Computed values

* V2AlC in P63/mmc, Co migration by the vacancy mechanism, on Al's site, paired with a vacancy of Al: optB86b-vdW on r2SCAN geometries (remark: not checked against measurements; activation energies built on it missed their lab check) migration barrier (within the (001) plane) 0.82 eV, top of the highest hop in which the guest moves (above the lowest guest-vacancy pair) 0.82 eV